Computed values

At the r²SCAN+SOC level, Cu2Fe7Y3 (No. 166) shows a spin magnetisation of 0.93 T.

According to r²SCAN+SOC, Fe3V5 (No. 123) has a spin magnetisation of 0.10 T.

At the r²SCAN+SOC level, HfTiNb2 (F-43m) shows a spin magnetisation of 0.21 T.

According to r²SCAN+SOC, CoCrGaV (No. 216) has a spin magnetisation of 0.23 T.

At the r²SCAN+SOC level, Fe4NbPd (No. 216) shows a spin magnetisation of 1.34 T.

According to r²SCAN+SOC, Cu2Fe (No. 139) has a spin magnetisation of 0.94 T.

At the r²SCAN+SOC level, AgFeGa (No. 129) shows a spin magnetisation of 0.65 T.

At the r²SCAN+SOC level, C4H18Cl3GdN6O8 (No. 15) shows a spin magnetisation of 0.20 T.

At the r²SCAN+SOC level, B2EuO6Zr (No. 148) shows a spin magnetisation of 0.67 T.

At the r²SCAN+SOC level, Al8Ir4V3 (No. 221) shows a spin magnetisation of 0.40 T.

According to r²SCAN+SOC, Fe6Ge2N (No. 123) has a spin magnetisation of 0.69 T.

According to r²SCAN+SOC, ScFe4In (F-43m) has a spin magnetisation of 1.26 T.

At the r²SCAN+SOC level, CoInSc2 (No. 123) shows a spin magnetisation of 0.16 T.

At the r²SCAN+SOC level, Sc2MnCo2 (Immm) shows a spin magnetisation of 0.60 T.

At the r²SCAN+SOC level, Y2MgFe2 (Cmmm) shows a spin magnetisation of 0.42 T.

According to r²SCAN+SOC, Co2Fe7Y3 (No. 166) has a spin magnetisation of 1.13 T.

At the r²SCAN+SOC level, Fe3NZr3 (No. 227) shows a spin magnetisation of 0.61 T.

According to r²SCAN+SOC, TiVIrAl (F-43m) has a spin magnetisation of 0.60 T.

According to r²SCAN+SOC, Sc2CrFe3 (P63/mmc) has a spin magnetisation of 0.36 T.

At the r²SCAN+SOC level, FeGa2Ni9 (No. 123) shows a spin magnetisation of 0.65 T.

At the r²SCAN+SOC level, L12 HgTi3 shows a spin magnetisation of 0.31 T.

At the r²SCAN+SOC level, AlCo2Fe (No. 123) shows a spin magnetisation of 1.31 T. As measured, AlCo2Fe (Fm-3m) has a saturation magnetisation of 1.23 T (bulk).

At the r²SCAN+SOC level, Mn2VAl (Fm-3m) shows a spin magnetisation of 0.89 T. In the lab, it shows a saturation moment per atom of 0.455 μB (L2_1).

At the r²SCAN+SOC level, GdO8P2Rb3 (No. 164) shows a spin magnetisation of 0.35 T.